1. PH3 adsorbed on bare GaN(10-10), coverage 1.01 per nm², intact: ωB97M-V//r²SCAN+rVV10 (remark: not checked against measurements) energy of adsorption, negative when adsorption is favorable -0.98 eV
2. hydroxylated monoclinic ZrO2(-111) (4.5 bridging OH per nm²) with adsorbed PH3, 0.75 intact molecules per nm²: rev-vdW-DF2//r²SCAN+rVV10 (remark: not checked against measurements) energy of adsorption, negative when adsorption is favorable -0.53 eV
3. RuCp2 adsorbed on bare α-Al2O3(0001), coverage 0.73 per nm², intact: RPA+rSE@PBEsol//r²SCAN+rVV10 (remark: not checked against measurements) energy of adsorption, negative when adsorption is favorable -1.27 eV
4. Zr(NEtMe)4 adsorbed on dried amorphous SiO2, with strained, exposed Si and 1.4 free OH per nm², 0.69 intact molecules per nm²: HSE06-D3//r²SCAN+rVV10 (remark: the same calculation in r2SCAN+rVV10 missed its lab check; one small patch, and a learned potential made the glass; the surface is metastable, as it has a lower form; at best metastable, as a reacted form is lower in r2SCAN+rVV10) energy of adsorption, negative when adsorption is favorable -2.83 eV
5. AlCpCl2 adsorbed on Al/Co-terminated CoAl(110): RPBE//rev-vdW-DF2 (remark: the same calculation in rev-vdW-DF2 missed its lab check) E_ad (negative = bound) -1.30 eV, formation energy relative to Al(s), CH4(g), HCl(g) and H2(g) 3.12 eV
6. adsorbed SiCl3N(CH3)2 on Co/Si-terminated CoSi2(110): RPBE//rev-vdW-DF2 (remark: the same calculation in rev-vdW-DF2 missed its lab check) E_ad (negative = bound) 0.38 eV, formation energy, gas references CH4, NH3, SiH4, HCl and H2 0.19 eV
7. H2S on an unsupported h-BN monolayer, 0.74 intact molecules per nm²: RPA+rSE@PBEsol//r²SCAN+rVV10 (remark: not checked against measurements) energy of adsorption, negative when adsorption is favorable -0.16 eV
8. Ru(MeCp)2 adsorbed on Ru(0001): RPBE//rev-vdW-DF2 (remark: the same calculation in rev-vdW-DF2 missed its lab check) E_ad (negative = bound) 0.49 eV, formation energy with Ru(s), CH4(g) and H2(g) as reference states 14.81 eV